First-principles data

## Si(110), with one H on each top Si atom, F atom (bonded to Si of the surface; one of 3 alike) of reacted ClF3 (split into Cl (on Si) and 3 × F (on Si)), coverage 0.80 per nm²
r2SCAN ΔSCF on r2SCAN+rVV10 geometries results
remark: not checked against measurements; other products may be lower
core-level F 1s binding-energy shift (relative to F bonded to Cl in gaseous ClF3, a mean over 3 such atoms): -1.93 eV
initial-state part of the F 1s shift (relative to F bonded to Cl in gaseous ClF3, a mean over 3 such atoms): -1.27 eV
final-state (screening) part of the F 1s shift (relative to F bonded to Cl in gaseous ClF3, a mean over 3 such atoms): -0.66 eV

## fluorinated wurtzite ZnO(10-10) with 11.9 F per nm², F atom (bonded to 3 Zn of the surface) of reacted F2 (split into 2 × F (on Zn)), adsorbate coverage of 0.75 per nm²
r2SCAN ΔSCF on r2SCAN+rVV10 geometries results
remark: not checked against measurements; the surface is metastable, as it has a lower form; other products may be lower
core-level F 1s binding-energy shift (relative to F bonded to F in gaseous F2): -4.81 eV
initial-state part of the F 1s shift (relative to F bonded to F in gaseous F2): -1.73 eV
final-state (screening) part of the F 1s shift (relative to F bonded to F in gaseous F2): -3.08 eV